Simulation summary

Task: estimate the detailed balance with unit sticking on optB88-vdW//rev-vdW-DF2 result for SiCl4/Mo5Si3(110) (Si-terminated) (remark: the same calculation in rev-vdW-DF2 missed its lab check on binding energies).
Answer: desorption rate constant at 200 °C, log10(k/s⁻¹) 10.8, desorption rate constant at 300 °C, log10(k/s⁻¹) 11.6 and desorption rate constant at 400 °C, log10(k/s⁻¹) 12.1

Q: What does detailed balance with unit sticking on rev-vdW-DF2 give for Ti(N(CH3)2)3Cp adsorbed on Si-terminated C49-TiSi2(021) (axes a < c < b) (remark: this method missed its lab check on binding energies)?
A: The desorption rate constant at 200 °C, log10(k/s⁻¹) is 8.7, the desorption rate constant at 300 °C, log10(k/s⁻¹) is 10.7 and the desorption rate constant at 400 °C, log10(k/s⁻¹) is 12.1.

Q: What does detailed balance with unit sticking on r2SCAN+rVV10//rev-vdW-DF2 give for cyclo[CH2CH2CH2CH2CH2] adsorbed on Al-terminated γ-TiAl(110) (remark: the same calculation in rev-vdW-DF2 missed its lab check on binding energies; the slab's lower magnetic state isn't used)?
A: The desorption rate constant at 200 °C, log10(k/s⁻¹) is 12.2, the desorption rate constant at 300 °C, log10(k/s⁻¹) is 12.7 and the desorption rate constant at 400 °C, log10(k/s⁻¹) is 13.0.

Q: What does detailed balance with unit sticking on optB88-vdW//rev-vdW-DF2 give for CH3CH(CH3)NC(CH3)NC(CH3)CH3 adsorbed on the Co/Si termination of CoSi(100) (remark: the same calculation in rev-vdW-DF2 missed its lab check on binding energies)?
A: The desorption rate constant at 200 °C, log10(k/s⁻¹) is -7.7, the desorption rate constant at 300 °C, log10(k/s⁻¹) is -2.7 and the desorption rate constant at 400 °C, log10(k/s⁻¹) is 0.8.

Q: What does detailed balance with unit sticking on r2SCAN+rVV10//rev-vdW-DF2 give for Al(N(CH3)2)2(Me-amd) adsorbed on Al/Sc-terminated Al3Sc(111) (Me-amd: N,N'-dimethylacetamidinate) (remark: the same calculation in rev-vdW-DF2 missed its lab check on binding energies)?
A: The desorption rate constant at 200 °C, log10(k/s⁻¹) is 1.6, the desorption rate constant at 300 °C, log10(k/s⁻¹) is 5.0 and the desorption rate constant at 400 °C, log10(k/s⁻¹) is 7.3.

Q: What does detailed balance with unit sticking on r2SCAN+rVV10//rev-vdW-DF2 give for Ti(C6H6)2 adsorbed on the N/Ti termination of TiN(100) (remark: the same calculation in rev-vdW-DF2 missed its lab check on binding energies)?
A: The desorption rate constant at 200 °C, log10(k/s⁻¹) is 5.2, the desorption rate constant at 300 °C, log10(k/s⁻¹) is 7.2 and the desorption rate constant at 400 °C, log10(k/s⁻¹) is 8.5.

Task: estimate the detailed balance with unit sticking on r2SCAN+rVV10//rev-vdW-DF2 result for CH3CN adsorbed on the Al/Ni termination of NiAl(110) (remark: the same calculation in rev-vdW-DF2 missed its lab check on binding energies).
Answer: desorption rate constant at 200 °C, log10(k/s⁻¹) 2.6, desorption rate constant at 300 °C, log10(k/s⁻¹) 5.0 and desorption rate constant at 400 °C, log10(k/s⁻¹) 6.7

Task: estimate the detailed balance with unit sticking on rev-vdW-DF2 result for cyclo[CH(CH2CH3)CH2CH2CH2CH2CH2] adsorbed on Mo(111) (remark: this method missed its lab check on binding energies).
Answer: desorption rate constant at 200 °C, log10(k/s⁻¹) 8.8, desorption rate constant at 300 °C, log10(k/s⁻¹) 10.1 and desorption rate constant at 400 °C, log10(k/s⁻¹) 11.0

Q: What does detailed balance with unit sticking on optB88-vdW//rev-vdW-DF2 give for Ir(Me-amd)(CO)2 adsorbed on Al/Ir-terminated IrAl(110) (Me-amd: N,N'-dimethylacetamidinate) (remark: the same calculation in rev-vdW-DF2 missed its lab check on binding energies)?
A: The desorption rate constant at 200 °C, log10(k/s⁻¹) is -10.6, the desorption rate constant at 300 °C, log10(k/s⁻¹) is -5.1 and the desorption rate constant at 400 °C, log10(k/s⁻¹) is -1.3.

Task: estimate the detailed balance with unit sticking on RPBE//rev-vdW-DF2 result for Al(C2H5)I2/Al3Ta(110) (Al-terminated) (remark: the same calculation in rev-vdW-DF2 missed its lab check on binding energies).
Answer: desorption rate constant at 200 °C, log10(k/s⁻¹) 7.1, desorption rate constant at 300 °C, log10(k/s⁻¹) 9.0 and desorption rate constant at 400 °C, log10(k/s⁻¹) 10.3

Q: What does detailed balance with unit sticking on RPBE//rev-vdW-DF2 give for AlCl adsorbed on the Rh (111) facet (remark: the same calculation in rev-vdW-DF2 missed its lab check on binding energies)?
A: The desorption rate constant at 200 °C, log10(k/s⁻¹) is -14.0, the desorption rate constant at 300 °C, log10(k/s⁻¹) is -8.9 and the desorption rate constant at 400 °C, log10(k/s⁻¹) is -5.3.

Task: estimate the detailed balance with unit sticking on r2SCAN+rVV10//rev-vdW-DF2 result for SiH2Cl2/TaSi2(10-12) (Si-terminated) (remark: the same calculation in rev-vdW-DF2 missed its lab check on binding energies; some starts fell apart, so it may be short-lived).
Answer: desorption rate constant at 200 °C, log10(k/s⁻¹) 7.5, desorption rate constant at 300 °C, log10(k/s⁻¹) 9.1 and desorption rate constant at 400 °C, log10(k/s⁻¹) 10.2

Task: estimate the detailed balance with unit sticking on optB88-vdW//rev-vdW-DF2 result for HF adsorbed on Al-terminated Al3Ti(110) (remark: the same calculation in rev-vdW-DF2 missed its lab check on binding energies).
Answer: desorption rate constant at 200 °C, log10(k/s⁻¹) 10.7, desorption rate constant at 300 °C, log10(k/s⁻¹) 11.1 and desorption rate constant at 400 °C, log10(k/s⁻¹) 11.3

Task: estimate the detailed balance with unit sticking on rev-vdW-DF2 result for the (CH3)2NNH2 adsorbate on the mixed molybdenum/nitrogen termination of beta-Mo2N(001) (remark: this method missed its lab check on binding energies).
Answer: desorption rate constant at 200 °C, log10(k/s⁻¹) -0.8, desorption rate constant at 300 °C, log10(k/s⁻¹) 2.4 and desorption rate constant at 400 °C, log10(k/s⁻¹) 4.7

Task: estimate the detailed balance with unit sticking on rev-vdW-DF2 result for SiF2/CoSi2(111) (Si-terminated) (remark: this method missed its lab check on binding energies).
Answer: desorption rate constant at 200 °C, log10(k/s⁻¹) -3.6, desorption rate constant at 300 °C, log10(k/s⁻¹) 0.0 and desorption rate constant at 400 °C, log10(k/s⁻¹) 2.4

Task: estimate the detailed balance with unit sticking on RPBE//rev-vdW-DF2 result for CuCl adsorbed on Al-terminated theta-CuAl2(001) (remark: the same calculation in rev-vdW-DF2 missed its lab check on binding energies; some starts fell apart, so it may be short-lived).
Answer: desorption rate constant at 200 °C, log10(k/s⁻¹) -12.4, desorption rate constant at 300 °C, log10(k/s⁻¹) -7.5 and desorption rate constant at 400 °C, log10(k/s⁻¹) -4.0

Task: estimate the detailed balance with unit sticking on r2SCAN+rVV10//rev-vdW-DF2 result for CH3C(CH2)OH adsorbed on the Ru (0001) facet (remark: the same calculation in rev-vdW-DF2 missed its lab check on binding energies).
Answer: desorption rate constant at 200 °C, log10(k/s⁻¹) -1.7, desorption rate constant at 300 °C, log10(k/s⁻¹) 1.7 and desorption rate constant at 400 °C, log10(k/s⁻¹) 4.1

Task: estimate the detailed balance with unit sticking on rev-vdW-DF2 result for CH3CHCH2 adsorbed on Mo/Si-terminated tetragonal MoSi2(110) (remark: this method missed its lab check on binding energies).
Answer: desorption rate constant at 200 °C, log10(k/s⁻¹) 5.2, desorption rate constant at 300 °C, log10(k/s⁻¹) 7.5 and desorption rate constant at 400 °C, log10(k/s⁻¹) 9.1

Q: What does detailed balance with unit sticking on rev-vdW-DF2 give for Al(CH3)Cl2 adsorbed on the Al/Rh termination of RhAl(110) (remark: this method missed its lab check on binding energies; some starts fell apart, so it may be short-lived)?
A: The desorption rate constant at 200 °C, log10(k/s⁻¹) is -1.9, the desorption rate constant at 300 °C, log10(k/s⁻¹) is 1.3 and the desorption rate constant at 400 °C, log10(k/s⁻¹) is 3.5.

Q: What does detailed balance with unit sticking on optB88-vdW//rev-vdW-DF2 give for CH3CHCHN(CH3)CH3 adsorbed on Ni/Si-terminated NiSi(111) (remark: the same calculation in rev-vdW-DF2 missed its lab check on binding energies)?
A: The desorption rate constant at 200 °C, log10(k/s⁻¹) is -1.0, the desorption rate constant at 300 °C, log10(k/s⁻¹) is 2.6 and the desorption rate constant at 400 °C, log10(k/s⁻¹) is 5.2.

Task: estimate the detailed balance with unit sticking on r2SCAN+rVV10//rev-vdW-DF2 result for AlH2I adsorbed on the Al/Co termination of CoAl(110) (remark: the same calculation in rev-vdW-DF2 missed its lab check on binding energies; some starts fell apart, so it may be short-lived; the slab's lower magnetic state isn't used).
Answer: desorption rate constant at 200 °C, log10(k/s⁻¹) -27.1, desorption rate constant at 300 °C, log10(k/s⁻¹) -19.6 and desorption rate constant at 400 °C, log10(k/s⁻¹) -14.3

Q: What does detailed balance with unit sticking on optB88-vdW//rev-vdW-DF2 give for BH3 adsorbed on the W (110) facet (remark: the same calculation in rev-vdW-DF2 missed its lab check on binding energies)?
A: The desorption rate constant at 200 °C, log10(k/s⁻¹) is -14.3, the desorption rate constant at 300 °C, log10(k/s⁻¹) is -8.8 and the desorption rate constant at 400 °C, log10(k/s⁻¹) is -5.0.

Q: What does detailed balance with unit sticking on optB88-vdW//rev-vdW-DF2 give for CH2CHCHCH2 adsorbed on the Ir (111) facet (remark: the same calculation in rev-vdW-DF2 missed its lab check on binding energies)?
A: The desorption rate constant at 200 °C, log10(k/s⁻¹) is -5.1, the desorption rate constant at 300 °C, log10(k/s⁻¹) is -0.9 and the desorption rate constant at 400 °C, log10(k/s⁻¹) is 2.0.

Q: What does detailed balance with unit sticking on optB88-vdW//rev-vdW-DF2 give for Ni(CH2CHCH2)2 adsorbed on Ni(111) (remark: the same calculation in rev-vdW-DF2 missed its lab check on binding energies)?
A: The desorption rate constant at 200 °C, log10(k/s⁻¹) is -3.2, the desorption rate constant at 300 °C, log10(k/s⁻¹) is 0.5 and the desorption rate constant at 400 °C, log10(k/s⁻¹) is 3.0.

Task: estimate the detailed balance with unit sticking on rev-vdW-DF2 result for surface-bound SiHCl3 on (210)-oriented HfSi (silicon termination, axial lengths b < c < a) (remark: this method missed its lab check on binding energies; some starts fell apart, so it may be short-lived).
Answer: desorption rate constant at 200 °C, log10(k/s⁻¹) -1.2, desorption rate constant at 300 °C, log10(k/s⁻¹) 1.9 and desorption rate constant at 400 °C, log10(k/s⁻¹) 4.0

Q: What does detailed balance with unit sticking on optB88-vdW//rev-vdW-DF2 give for SiH3OCH(CH2N(CH3)2)(CH3) adsorbed on Si-terminated NiSi2(111) (remark: the same calculation in rev-vdW-DF2 missed its lab check on binding energies; some starts fell apart, so it may be short-lived)?
A: The desorption rate constant at 200 °C, log10(k/s⁻¹) is 8.1, the desorption rate constant at 300 °C, log10(k/s⁻¹) is 9.8 and the desorption rate constant at 400 °C, log10(k/s⁻¹) is 11.0.

Q: What does detailed balance with unit sticking on optB88-vdW//rev-vdW-DF2 give for CH3N(CH3)CH2C(CH3)O adsorbed on the Cu (111) facet (remark: the same calculation in rev-vdW-DF2 missed its lab check on binding energies)?
A: The desorption rate constant at 200 °C, log10(k/s⁻¹) is 8.0, the desorption rate constant at 300 °C, log10(k/s⁻¹) is 9.7 and the desorption rate constant at 400 °C, log10(k/s⁻¹) is 10.9.

Task: estimate the detailed balance with unit sticking on optB88-vdW//rev-vdW-DF2 result for HCHO adsorbed on Si-terminated ZrSi2(021) (axes c < a < b) (remark: the same calculation in rev-vdW-DF2 missed its lab check on binding energies).
Answer: desorption rate constant at 200 °C, log10(k/s⁻¹) -2.4, desorption rate constant at 300 °C, log10(k/s⁻¹) 0.9 and desorption rate constant at 400 °C, log10(k/s⁻¹) 3.3

Q: What does detailed balance with unit sticking on optB88-vdW//rev-vdW-DF2 give for SiCl3N(CH3)2 adsorbed on Si-terminated NbSi2(10-12) (remark: the same calculation in rev-vdW-DF2 missed its lab check on binding energies)?
A: The desorption rate constant at 200 °C, log10(k/s⁻¹) is 9.5, the desorption rate constant at 300 °C, log10(k/s⁻¹) is 10.9 and the desorption rate constant at 400 °C, log10(k/s⁻¹) is 11.8.

Q: What does detailed balance with unit sticking on rev-vdW-DF2 give for atomic I adsorbed on Ru/Si-terminated CsCl-type RuSi(110) (remark: this method missed its lab check on binding energies)?
A: The desorption rate constant at 200 °C, log10(k/s⁻¹) is -14.7, the desorption rate constant at 300 °C, log10(k/s⁻¹) is -9.7 and the desorption rate constant at 400 °C, log10(k/s⁻¹) is -6.2.

Task: estimate the detailed balance with unit sticking on optB88-vdW//rev-vdW-DF2 result for Ni(CO)4 adsorbed on δ-Ni2Si(100) (b < a < c setting) with Ni termination (remark: the same calculation in rev-vdW-DF2 missed its lab check on binding energies; some starts fell apart, so it may be short-lived).
Answer: desorption rate constant at 200 °C, log10(k/s⁻¹) -4.6, desorption rate constant at 300 °C, log10(k/s⁻¹) -0.9 and desorption rate constant at 400 °C, log10(k/s⁻¹) 1.7

Task: estimate the detailed balance with unit sticking on r2SCAN+rVV10//rev-vdW-DF2 result for CH3OH/Mo3Si(110) (Si-terminated) (remark: the same calculation in rev-vdW-DF2 missed its lab check on binding energies).
Answer: desorption rate constant at 200 °C, log10(k/s⁻¹) 8.2, desorption rate constant at 300 °C, log10(k/s⁻¹) 9.6 and desorption rate constant at 400 °C, log10(k/s⁻¹) 10.5